At the HSE06 ΔSCF level, an O atom (bonded to 1 H at 0.99 Å and 2 Al at 1.79 to 1.86 Å; bonded to the added H; 0.4 Å into the amorphous In3GaZn2O8 from the interface) at C on O's site with added H (charge +7; 0.6 Å into the amorphous In3GaZn2O8 from the interface) in a stack of amorphous Al2O3 on amorphous In3GaZn2O8 (remark: atoms' shifts narrowly missed their lab check; one small model of the interface; includes a wider rearrangement of the stack; an unsure alignment; atoms move off their sites) shows an oxygen 1s binding energy minus its average over the interior of the amorphous In3GaZn2O8 lacking the defect of 3.07 eV.